Simulation summary

At the r²SCAN level, Gd3Cu4Sn4 [Immm] (remark: metallic, and in good metals electrons carry most of the heat) shows a Pugh's ductility index (B/G) of 1.62, a v_l of 4.28 km s⁻¹, a v_t of 2.49 km s⁻¹, a v_m of 2.76 km s⁻¹, a T_Debye of 299 K and a minimum lattice thermal conductivity κ_min of 0.68 W/(m K).
According to r²SCAN, Zr2Rh6C [Fm-3m] (remark: metallic, and in good metals electrons carry most of the heat) has a Pugh's ductility index (B/G) of 2.35, a v_l of 5.98 km s⁻¹, a v_t of 3.12 km s⁻¹, a v_m of 3.49 km s⁻¹, a T_Debye of 428 K and a minimum lattice thermal conductivity κ_min of 1.2 W/(m K).